Computed values

At the r2SCAN meta-GGA level, AlGa₅Y₂ (I4/mmm, tetragonal) shows an atomic volume of 19 Å³ per atom.

At the r2SCAN meta-GGA level, Pt3Ga2 (P63/mmc) shows an atomic volume of 17 Å³ per atom.

At the r2SCAN meta-GGA level, AsFe₅ (Cmmm, orthorhombic) shows an atomic volume of 12 Å³ per atom.

At the r2SCAN+U level, Fe₃La₂O₉Sr (P2₁/c, monoclinic) shows an atomic volume of 12 Å³ per atom.

According to r2SCAN+U+rVV10, AgCl₄CsMn (P2₁/m, monoclinic) has an atomic volume of 28 Å³ per atom.

At the r2SCAN meta-GGA level, CaNi₄Sn₂ (I4/mcm, tetragonal) shows an atomic volume of 16 Å³ per atom.

At the r2SCAN meta-GGA level, Mg₆Sc₅Y (Immm, orthorhombic) shows an atomic volume of 24 Å³ per atom.

According to r2SCAN meta-GGA, Cs₅F₈Rb₃ (R3̄m, rhombohedral) has an atomic volume of 25 Å³ per atom.